Simulation summary

| compound | symmetry | case | functional | E_form [eV atom⁻¹] | experiment |
|---|---|---|---|---|---|
| KBiO2 | C2/c | - | r2SCAN+rVV10 | -1.54 | - |
| Cd2SiO4 | Fddd | - | r2SCAN+rVV10 | -2.12 | - |
| Ni4Ga5Sn | P3m1 | - | DFT-r2SCAN | -0.36 | - |
| LaFe2Ge2 | I4/mmm | - | DFT-r2SCAN | -0.44 | - |
| BaSnF4 | P4/nmm | - | r2SCAN+rVV10 | -3.39 | - |
| Mg2InNbO6 | R3 | - | r2SCAN+rVV10 | -2.72 | - |
| HoPt2Si2 | P4/nmm | - | DFT-r2SCAN | -1.16 | - |
| ordered CsI0.25Br0.75 | P4/mmm | - | r2SCAN+rVV10 | -1.99 | - |
| Cd2Sb2O7 | Imma | - | r2SCAN+rVV10 | -1.60 | - |
| Ac8(AsO3)7(AsO4) | P1 | - | DFT-r2SCAN | -2.67 | - |
| SnO2 | Pnma | - | DFT-r2SCAN | -1.77 | SnO2 (tetragonal, P42/mnm): formation enthalpy -580.7 kJ/mol (298 K) |
| Ti3Nb2Ge3 | P2_1/m | - | DFT-r2SCAN | -0.65 | - |
| rorisite (CaClF) | P4/nmm | - | DFT-r2SCAN | -3.52 | - |
| Y6TeO12 | R-3 | - | DFT-r2SCAN | -3.40 | - |
| Hf2N2Po | P-3m1 | - | r2SCAN+rVV10 | -1.54 | - |
| Ac2SbTe | R-3m | - | DFT-r2SCAN | -1.69 | - |
| CsCu4S3 | P4/mmm | - | DFT-PBE | -0.41 | - |
| fcc Au | - | - | r2SCAN+rVV10 | 0.00 | - |
| CsHf2P3 | P-3m1 | - | r2SCAN+rVV10 | -1.11 | - |
| HeTi2Ni2Al10 | I4/mmm | - | DFT-r2SCAN | -0.30 | - |
| L21 Ni2ZrSn | - | - | DFT-r2SCAN | -0.49 | - |
| Li2MgTi2N4 | R-3m | - | DFT-r2SCAN | -1.38 | - |
| LuScCo2Ni2 | Imm2 | - | DFT-r2SCAN | -0.33 | - |
| LiMgPd | Pbam | NM calculation | DFT-r2SCAN | -0.48 | - |